When Ga_{Ni} (site 3 of 3) in monoclinic Ni₃Pd₃Rb₄S₈ (space group No. 5) (1 out of 6) is calculated with PBE0, the theoretical widest gap near the Fermi level is 2.059 eV, the theoretical gap between filled and empty levels is 2.059 eV, the net spin moment of the cell is 1 μB and the largest spin moment on one atom is 0.883 μB.
When monoclinic HfSi₂N₄ (space group No. 6) is calculated with DFT (PBE), the theoretical widest gap near the Fermi level is 2.505 eV and the theoretical gap between filled and empty levels is 2.505 eV.
When tetragonal ZrHfBa₂O₆ (space group No. 123) is calculated with DFT (PBE), the theoretical widest gap near the Fermi level is 3.360 eV and the theoretical gap between filled and empty levels is 3.360 eV.
When a neutral Li interstitial in InGa3Se2S2 (space group P3m1) (32-atom cell) is calculated with PBE+D3(BJ), the theoretical widest gap near the Fermi level is 0.804 eV and the theoretical gap between filled and empty levels is 0.000 eV.